## amorphous In-Ga oxide (In:Ga = 1:5), O atom (bonded to 2 In and 1 Ga; 2.52 Å from the defect) at interstitial H (charge +1; as a hydroxyl; nearest metals Ga at 2.4 Å, In at 2.6 Å, Ga at 2.7 Å, Ga at 2.9 Å and Ga at 3.0 Å)
HSE06 on r2SCAN geometries results
remark: such values missed their lab check; a learned potential made the glass
¹⁷O quadrupole coupling constant (C_Q): 4.86 MHz

## amorphous Ga-Zn oxide (Ga:Zn = 1:5), Zn atom (bonded to 4 O; 3.14 Å from the defect) at an O vacancy with one H 2.3 Å away (charge -1; as H on metal; the missing O was bonded to 1 Ga and 3 Zn; the metals nearest to the vacant site are Zn at 1.3 Å, Ga at 1.5 Å, Zn at 2.0 Å, Zn at 2.4 Å and Zn at 3.5 Å)
LAK on r2SCAN geometries results
remark: such values missed their lab check; a learned potential made the glass; metals trap two of the electrons, and in HSE06 such forms are almost never as stable as charge +1
⁶⁷Zn quadrupolar coupling constant C_Q: 32.0 MHz

## wurtzite GaN (space group P63mc), Sc on Ga's site next to interstitial Be, charge +2, atom: N with 1 Be at 1.63 Å, 3 Ga at 2.02 to 2.03 Å and 1 Sc at 2.16 Å, 1.6 Å from the defect
r2SCAN ΔSCF results
remark: such values missed their lab check
N 1s XPS chemical shift relative to the defect-free host: 1.15 eV
initial-state term of ΔEB(N 1s) (defective minus perfect crystal): 1.06 eV
ΔEB(N 1s) due to final-state effects (vs. the pristine host): 0.09 eV

## (-111) crystal plane of beta-phase ZrF4, as a surface, reaction ZrH2* + F* + SiH4(g) → ZrH3* + SiH3F(g) at a top Zr atom (originally bonded to 6 F), in-plane supercell area: 1.80 nm2
r2SCAN+rVV10 results
remark: not checked against measurements
reaction energy for uptake of the ligand: 0.87 eV

## reaction MoCp(CO)2(NO)* → Mo(cyclo[CCHCHCHCH])(CO)2(NO)* + H* on Mo(321) precovered with 10.8 H per nm², periodic surface cell of 1.67 square nanometres
optB88-vdW//rev-vdW-DF2 results
remark: the same calculation in rev-vdW-DF2 missed its lab check on clean surfaces' barriers
saddle-point energy with respect to the gaseous reactant: -2.66 eV
transition-state energy relative to that on the clean surface, both referenced to the gas phase: 2.09 eV

## (110) face of GaAs with no preadsorbed species, etch step (*AsCl)(*Cl)GaCl2 → the surface without it + GaCl3(g) (GaCl3 leaving; once the site has reacted with 3 Cl2), lateral cell size: 1.35 nm²
HSE06-D3(BJ)//r2SCAN+rVV10 results
remark: its k-points omit Γ, so the gap may be too wide
computed band gap of the thin slab before the reaction step, including surface states: 2.10 eV
vacuum-aligned HOMO level of the starting slab: -6.50 eV
pre-reaction lowest unoccupied energy level of the slab with respect to vacuum: -4.40 eV
computed gap between the highest occupied and lowest unoccupied levels of the thin slab, surface states included, after the step and loss of any gaseous product: 2.10 eV
vacuum-referenced energy of the slab's highest occupied state after reaction and desorption of any volatile product: -6.02 eV
lowest unoccupied orbital energy ε_LUMO of the slab relative to E_vac (post-step, any volatile product removed): -3.92 eV

## SiH3(NiPr2)/Ge(100)-(2×1) with OH and H on opposite ends of each dimer and every OH on the same side of the row, coverage 0.78 × 10¹⁴ cm⁻², molecular state
HSE06-D3//r2SCAN+rVV10 results
remark: not checked against measurements; at best metastable, as a reacted form is lower in r2SCAN+rVV10
adsorption energy E_ads (negative = exothermic): -0.75 eV

## GaF3(01-12) at its fivefold site, ligand transfer F* + AlH(CH3)2 → H* + AlF(CH3)2, which hands H to a top Ga atom (originally bonded to 5 F), 2.01 nm² cell
r2SCAN+rVV10 results
remark: this method missed its lab check on barriers; a barrierless path may exist; a higher saddle may lie on the way; a lower path may exist; the saddle covers only a later part of the step; the saddle covers only part of the step; the saddle may be that of another motion
backward barrier from the adsorbed product state: 0.45 eV